Compound; Case; Theory; Remark; O 1s binding energy shift without final-state effects, relative to the O average in the defect-free film [eV]; Initial-state oxygen 1s core-electron binding energy minus that of the same atom without the defect [eV]
amorphous InGaZnO4 generated with a cooling rate of 270 K/ps; "O atom (bonded to 3 In; 3.49 Å from the defect) at interstitial H (charge -1; as H on metal; nearest metals Ga at 1.7 Å, Zn at 1.8 Å, Zn at 2.6 Å, In at 3.0 Å and Ga at 3.1 Å)"; r²SCAN; "not checked against measurements; a learned potential made the glass; usually not the lowest form at this charge; without the cell's charged background, about 0.2 eV higher per unit of positive charge; with the core hole its sign may differ"; -0.46; -0.07